DFT results

With TASK, we obtain for interstitial hydrogen near the interfaces of SiO2 with the two polar faces of 4H-SiC (model 3) (2.3 Å into the 4H-SiC from interface 2, the C face, (000-1), of 4H-SiC against SiO2, bonded to 1 C at charge +1, bonded to 3 Si at charge -1) (remark: one site in one model; its depth differs with its charge; the same calculation in HSE06 missed its lab check) a thermodynamic transition level ε(+1/-1) relative to the 4H-SiC valence band maximum of 1.84 eV.
Calculations on a Zn atom (bonded to 1 H at 1.63 Å and 3 O at 1.97 to 2.03 Å; bonded to the added H; 5.9 Å into the amorphous InGaZnO4 from the interface) at an O vacancy with added 2 H (charge +2; 6.8 Å into the amorphous InGaZnO4 from the interface) in a stack of all-amorphous Al2O3-on-InGaZnO4 stack with HSE06 ΔSCF (remark: atoms' shifts narrowly missed their lab check; one small model of the interface; includes a wider rearrangement of the stack; atoms move off their sites) yield a Zn 2p XPS peak shift toward higher binding energy from the average position inside the amorphous InGaZnO4 before the defect is introduced of 0.78 eV.
Calculations on a Ga atom (with a share of the trapped electrons; neighbours O at 1.85, 1.85 and 1.91 Å; nearest metal Zn at 2.72 Å; 1.6 Å from the defect) at an O vacancy (charge 0; the missing O was bonded to 1 In, 1 Ga and 1 Zn; nearest metals Ga at 1.6 Å, In at 1.6 Å, Zn at 2.0 Å, In at 3.3 Å and Zn at 3.4 Å) in amorphous In-Ga-Zn-O (In:Ga:Zn = 2:1:2) with HSE06 on r2SCAN geometries (remark: such values missed their lab check; a learned potential made the glass) yield a gallium-71 quadrupolar coupling C_Q of 10.8 MHz and a ηQ of 0.60.
Calculations on an O atom (neighbours Ga at 1.87 Å (which has 4 O), In at 2.18 Å (5 O), In at 2.26 Å (3 O), In at 2.34 Å (6 O); 2.45 Å from the defect) at an O vacancy (charge 0; the missing O was bonded to 2 In and 1 Ga; nearest metals In at 1.4 Å, Ga at 1.8 Å, In at 2.9 Å, In at 3.3 Å and Zn at 3.5 Å) in amorphous In-Ga-Zn-O (In:Ga:Zn = 3:1:1) with r2SCAN with half a core hole (remark: such values missed their lab check; a learned potential made the glass; includes a lasting rearrangement of the glass) yield a shift in the O K-edge absorption threshold with respect to the same atom without the defect of 0.12 eV and a defect-induced shift of the same atom's O K-edge absorption centroid of -0.10 eV.